Calculated properties

ZrPtPdIn (space group F-43m), neutral Pd vacancy, 32-atom cell by r²SCAN -> mean outward shift of the defect site's first shell of neighbours -0.040 Å, largest shift of a host atom 0.055 Å
CaY8 (space group I4/mmm), point defect V_Y[0] (next to 2 Ca and 10 Y), cell size N_atoms = 27 by r²SCAN -> mean outward shift of the defect site's first shell of neighbours 0.023 Å, largest shift of a host atom 0.356 Å
Pt12GaSn3 (space group P4/mmm), point defect Ga_Pt[0] (site 3 of 5), cell size N_atoms = 32 by r²SCAN -> mean outward shift of the defect site's first shell of neighbours -0.050 Å, largest shift of a host atom 0.097 Å
Ti4InSbN2 (space group P-6m2), point defect V_In[0], cell size N_atoms = 32 by r²SCAN -> mean outward shift of the defect site's first shell of neighbours 0.004 Å, largest shift of a host atom 0.054 Å
Ti6IrGe2 (space group P-62m), point defect V_Ti[0] (13-fold site), cell size N_atoms = 27 by r²SCAN -> mean outward shift of the defect site's first shell of neighbours -0.006 Å, largest shift of a host atom 0.100 Å
Fe2ZnAl (space group I4/mmm), neutral Fe-on-Al antisite, 36-atom cell by r²SCAN -> mean outward shift of the defect site's first shell of neighbours -0.026 Å, largest shift of a host atom 0.028 Å
In2GeSTe2 (space group P3m1), point defect V_Te[0] (next to 6 In), cell size N_atoms = 24 by r²SCAN -> mean outward shift of the defect site's first shell of neighbours -0.445 Å, largest shift of a host atom 2.002 Å
Mg2Zn5Te7 (space group Imm2), point defect V_Te[0] (site 4 of 4), cell size N_atoms = 28 by r²SCAN -> mean outward shift of the defect site's first shell of neighbours -0.065 Å, largest shift of a host atom 1.091 Å
SrCuGe (space group P4/nmm), point defect V_Cu[0], cell size N_atoms = 24 by r²SCAN -> mean outward shift of the defect site's first shell of neighbours 0.038 Å, largest shift of a host atom 0.101 Å
Ba2YHfO6 (space group Fm-3m), point defect V_O[0], cell size N_atoms = 40 by r²SCAN -> mean outward shift of the defect site's first shell of neighbours 0.120 Å, largest shift of a host atom 0.332 Å
TiPd5Si (space group P4/mmm), point defect Pd_Ti[0], cell size N_atoms = 28 by r²SCAN -> mean outward shift of the defect site's first shell of neighbours 0.027 Å, largest shift of a host atom 0.053 Å
Ti2CGe (space group R-3m), point defect Ge_Ti[0], cell size N_atoms = 28 by r²SCAN -> mean outward shift of the defect site's first shell of neighbours 0.012 Å, largest shift of a host atom 0.175 Å
Sr4GeTeI2 (space group P2/m), point defect I_Te[0], cell size N_atoms = 32 by r²SCAN -> mean outward shift of the defect site's first shell of neighbours 0.104 Å, largest shift of a host atom 0.119 Å
Ga2NP (space group P-4m2), neutral N vacancy, 32-atom cell by r²SCAN -> mean outward shift of the defect site's first shell of neighbours -0.005 Å, largest shift of a host atom 0.095 Å
Ba3ScFe2O9 (space group P-3m1), point defect V_O[0] (next to 1 Fe), cell size N_atoms = 30 by r²SCAN -> mean outward shift of the defect site's first shell of neighbours 0.223 Å, largest shift of a host atom 0.229 Å
CoAgCu4 (space group P4mm), neutral Ag-on-Co antisite, 54-atom cell by r²SCAN -> mean outward shift of the defect site's first shell of neighbours 0.056 Å, largest shift of a host atom 0.074 Å
Ba2SrAg2 (space group P4/mbm), point defect Sr_Ag[0], cell size N_atoms = 30 by r²SCAN (remark: doubtful: the result may have an error that comes from the set-up or the analysis) -> mean outward shift of the defect site's first shell of neighbours 0.181 Å
SrPdZnGe2 (space group I-4m2), point defect Zn_Pd[0], cell size N_atoms = 25 by r²SCAN -> mean outward shift of the defect site's first shell of neighbours 0.025 Å, largest shift of a host atom 0.040 Å
HfTaS2Te2 (space group P3m1), point defect Ta_Te[0] (next to 3 Ta), cell size N_atoms = 24 by r²SCAN+D3(BJ) -> mean outward shift of the defect site's first shell of neighbours -0.251 Å, largest shift of a host atom 0.287 Å
La4BiAs2Se (space group P2/m), point defect V_As[0] (site 1 of 2), cell size N_atoms = 32 by r²SCAN -> mean outward shift of the defect site's first shell of neighbours 0.107 Å, largest shift of a host atom 0.117 Å
GaAl5P5As (space group P3m1), neutral P vacancy (site 5 of 5), 48-atom cell by r²SCAN -> mean outward shift of the defect site's first shell of neighbours -0.166 Å, largest shift of a host atom 0.485 Å
Fe4PtPd3 (space group Pmma), point defect V_Fe[0] (site 2 of 2), cell size N_atoms = 32 by GGA-PBEsol -> mean outward shift of the defect site's first shell of neighbours -0.011 Å, largest shift of a host atom 0.133 Å
Sr2TiCrO6 (space group Fm-3m), point defect V_O[0], cell size N_atoms = 40 by GGA-PBEsol -> mean outward shift of the defect site's first shell of neighbours 0.121 Å, largest shift of a host atom 0.154 Å
Mo2IrRh (space group Pmm2), point defect V_Rh[0], cell size N_atoms = 32 by r²SCAN -> mean outward shift of the defect site's first shell of neighbours -0.018 Å, largest shift of a host atom 0.047 Å